## CuInP2S6 monolayer (CuInP2S6-type), under -4% biaxial strain, relaxed from a polar initial structure, polarization up
r2SCAN+rVV10 results
remark: not checked against measurements
minimum In–S distance for 6-fold coordinated In: 2.54 Å
maximum In–S bond length for In with coordination number 6: 2.68 Å
Cu-S distance (Cu with 3 neighbors): 2.17 Å

## single layer of In2S3 adopting an α-In2Se3-type lattice, biaxial strain: +1%, starting geometry for relaxation: polar, metal coordination: 4 (bottom), 6 (top)
r2SCAN+rVV10 results
remark: not checked against measurements
minimum In–S distance for 4-fold coordinated In: 2.38 Å
maximum In–S bond length for In with coordination number 4: 2.52 Å
minimum In–S distance for 6-fold coordinated In: 2.55 Å
maximum In–S bond length for In with coordination number 6: 2.78 Å